{"compound": "Li2TaNbO6 (11-20) surface", "space_group": "R-3, #148", "system": "slab thickness = 10.4 Å", "method": "PBE", "remark": "doubtful: the cells may differ in a second way, such as a distortion that only some of them made, so their differences needn't come from the stated change", "conduction band minimum below the vacuum level [eV]": 3.57}
{"compound": "Mn3Ir", "space_group": "P63/mmc", "system": "(10-10) surface, 8.9 Å film", "method": "PBEsol", "remark": "doubtful: it includes the strain energy of another functional's geometry", "γ_surf [J/m^2]": 3.14}
{"compound": "LiCd (311) surface", "space_group": "Fd-3m, #227", "system": "slab thickness = 7.8 Å", "method": "BLYP", "density of states within about 0.2 eV of the Fermi energy [states/eV per atom]": 0.377}
{"compound": "GaAl2SbAs2", "space_group": "P3m1", "system": "(11-20) surface, 8.4 Å film", "method": "HSEsol", "theoretical E_gap [eV]": 1.53}
{"compound": "InGaAl2O6", "space_group": "Cm, #8", "method": "LDA", "electron effective mass [m_e]": 0.31}
{"compound": "NiAs-type ScTe (10-10) surface", "system": "slab thickness = 3.5 Å", "method": "MACE-MPA-0 (machine-learned potential)", "γ_surf [J/m^2]": 0.58}
{"compound": "NbB2", "space_group": "Cmmm, #65", "method": "r2SCAN", "density of states within about 0.4 eV of the Fermi energy [states/eV per atom]": 0.309}
{"compound": "In6AlPAs6", "space_group": "P1, #1", "system": "neutral In monovacancy (VIn) (site 5 of 6), 28-atom simulation cell, with respect to the elemental phases", "method": "PBEsol", "ΔEf [eV]": 3.32}
{"compound": "InAlS3", "space_group": "R3c, #161", "method": "PBE+D3", "remark": "doubtful: it includes the strain energy of another functional's geometry", "heat of formation [eV per atom]": -0.86}
{"compound": "LiSrN", "space_group": "P42/mmc, #131", "system": "neutral Sr interstitial (Sr_i), 24 atoms/cell", "method": "r²SCANh", "remark": "doubtful", "cell spin magnetic moment [μB]": 0.250, "largest atomic spin magnetic moment [μB]": 0.067}
{"compound": "Hg2ZnTe3", "space_group": "Imm2", "system": "(010) surface, 20.6 Å film", "method": "PBE+D3", "theoretical minimum direct band gap [eV]": 0.625}
{"compound": "Hf2Si2SeS", "space_group": "P4mm", "system": "Te substituting for S, 1 in 4", "method": "rev-vdW-DF2", "theoretical E_LUMO − E_HOMO [eV]": 0.000}